First-principles data

When an O atom (bonded to 1 In, 2 Ga and 1 Zn; 2.64 Å from the defect) at interstitial H (charge -1; as H on metal; nearest metals Ga at 1.7 Å, Zn at 1.8 Å, Ga at 2.9 Å, Zn at 2.9 Å and Ga at 3.2 Å) in amorphous InGaZnO4 is calculated with r²SCAN (remark: not checked against measurements; a learned potential made the glass; usually not the lowest form at this charge; without the cell's charged background, about 0.2 eV higher per unit of positive charge; with the core hole its sign may differ), the ΔE_B(O 1s, initial state) with respect to the pristine-film O average is 0.00 eV and the change in the atom's initial-state O 1s binding energy on introducing the defect is -0.18 eV.